Calculations on CrTi2HfN4 [R3m] (at 4 GPa) with GGA-PBEsol yield a magnetic moment per atom of 0.25 μ_B/atom. Calculations on MgZn4S3Se2 [R3m] with CAM-B3LYP yield a calculated direct band gap of 5.183 eV.